compound  system  functional  remark  Voronoi spin population of the atom [electrons]
c-Si  Ge–Si complex (Ge_Si–Si_i), charge -1, spin 1/2, about Cs symmetry, nucleus: Si with 4 Si at 2.33 to 2.35 Å, 3.99 Å from the atom with the most spin, mean of 2 alike  PBEsol on HSE06 geometries  probably depends on the cell's size; sensitive to the k-mesh  0.009